compound & space group & case & method & remark & result \\
\hline
RbTmW$_{2}$O$_{8}$ & C2/c, no. 15 & (110)-oriented surface & DFT (r2SCAN) & on (110), next to O and W & dissociative adsorption barrier of gas-phase H$_{2}$ (r2SCAN) 1.065 eV; r²SCAN barrier height ΔE‡ for dissociating adsorbed H$_{2}$ 1.17 eV; r2SCAN transition-state energy for H$_{2}$ dissociation 1.07 eV \\
ZrGaGe & Cmcm & (010) surface & DFT (r2SCAN) & on (010), next to Ge and Zr & dissociative adsorption barrier of gas-phase H$_{2}$ (r2SCAN) 0.72 eV; r²SCAN barrier height ΔE‡ for dissociating adsorbed H$_{2}$ 1.00 eV; r2SCAN transition-state energy for H$_{2}$ dissociation 0.72 eV; r2SCAN dissociative adsorption energy of H$_{2}$ (adjacent fragments) 0.66 eV \\